crystal; symmetry; theory; result
Fe8TiSc3; R3m; r²SCAN; "closest Fe–Fe contact distance 2.46 Å; d_NN(Sc–Fe) 2.87 Å; d_NN(Ti–Fe) 2.87 Å"
In3PdSr3; C2/m; r²SCAN; "d_NN(Pd–In) 2.73 Å; closest In–In contact distance 3.08 Å; d_NN(Sr–Pd) 3.31 Å; d_NN(Sr–In) 3.42 Å"
Rh3Co2V3; Immm; r²SCAN; "d_NN(V–Co) 2.45 Å; d_NN(V–Rh) 2.59 Å"
Mg23Y6Sb; Fm-3m; r²SCAN; "closest Mg–Mg contact distance 2.93 Å; d_NN(Y–Sb) 3.02 Å"
Sr2CrSbO6; C2/m; r2SCAN+U; "d_NN(Sb–O) 1.97 Å; d_NN(Cr–O) 2.00 Å; d_NN(Sr–O) 2.53 Å"
Pb8BaAs6; R-3; r2SCAN+rVV10; "d_NN(Pb–As) 2.82 Å; d_NN(Ba–As) 3.21 Å"
La2ZrAu3Al4; P-4m2; r²SCAN; "d_NN(Au–Al) 2.55 Å; d_NN(Zr–Al) 2.78 Å; d_NN(La–Al) 3.31 Å"
InZn4Sr2Si3; P-4m2; r²SCAN; "d_NN(Zn–Si) 2.43 Å; d_NN(Zn–In) 2.68 Å; d_NN(Sr–Si) 3.27 Å"
Y3VO8H3; P2_1/m; r2SCAN+U; "d_NN(O–H) 0.96 Å; d_NN(V–O) 1.70 Å; d_NN(Y–O) 2.22 Å"
NiCu2K3F9; C2; r2SCAN+U; "d_NN(Cu–F) 1.88 Å; d_NN(Ni–F) 1.96 Å; d_NN(K–F) 2.72 Å"
Nb2SrLiO6F; I-4m2; r²SCAN; "d_NN(Nb–O) 1.77 Å; d_NN(Li–O) 2.11 Å; d_NN(Nb–F) 2.42 Å; d_NN(Sr–O) 2.69 Å"
Bi2Si2O7; C2/m; r²SCAN; "d_NN(Si–O) 1.62 Å; d_NN(Bi–O) 2.29 Å"
AlZn2Ir5B2; P4/mbm; r²SCAN; "d_NN(Ir–B) 2.15 Å; d_NN(Ir–Al) 2.54 Å; d_NN(Zn–B) 2.60 Å"
Pt2IrMg3; P4/mmm; r²SCAN; "d_NN(Mg–Ir) 2.67 Å; d_NN(Mg–Pt) 2.71 Å"
Np2ScCs3S6; C2/m; r2SCAN+rVV10; "d_NN(Sc–S) 2.65 Å; d_NN(Np–S) 2.82 Å; d_NN(Cs–S) 3.43 Å"
Ga9Ir4Sc11; Cmmm; r²SCAN; "d_NN(Sc–Ir) 2.59 Å; d_NN(Ir–Ga) 2.73 Å; d_NN(Sc–Ga) 2.89 Å"
In3Pt2PdZr3; P-62m; r²SCAN; "d_NN(Pd–In) 2.68 Å; d_NN(Pt–In) 2.78 Å; d_NN(Zr–Pt) 2.91 Å"
Ni2Mg2Sc3; Cmmm; r²SCAN; "closest Ni–Ni contact distance 2.35 Å; d_NN(Sc–Ni) 2.63 Å; d_NN(Mg–Ni) 2.77 Å; d_NN(Sc–Mg) 3.16 Å"
C13H20BNO2; P-1; r2SCAN+rVV10; "d_NN(H–N) 1.04 Å; d_NN(C–H) 1.08 Å; closest C–C contact distance 1.39 Å; d_NN(C–O) 1.41 Å; d_NN(B–O) 1.46 Å"
AgCu2AlSe4; I-42m; r²SCAN; "d_NN(Cu–Se) 2.39 Å; d_NN(Al–Se) 2.40 Å; d_NN(Ag–Se) 2.59 Å"
ScGe; Cmcm; r²SCAN; "closest Ge–Ge contact distance 2.57 Å; d_NN(Sc–Ge) 2.77 Å"
Pd2Ba3Sb4; C2/m; r2SCAN+rVV10; "d_NN(Pd–Sb) 2.59 Å; d_NN(Ba–Pd) 3.44 Å; d_NN(Ba–Sb) 3.53 Å"
InMnCl2F; P4/mmm; r2SCAN+U; "d_NN(Mn–F) 2.02 Å; d_NN(Mn–Cl) 2.60 Å; d_NN(In–Cl) 3.29 Å"
AlNi12Ge3; P4/mmm; r²SCAN; "d_NN(Ni–Ge) 2.49 Å; closest Ni–Ni contact distance 2.49 Å; d_NN(Ni–Al) 2.50 Å"